Simulation summary

- KInTe2 (space group I4/mcm, #140): HISS+SOC calculated band gap 1.87 eV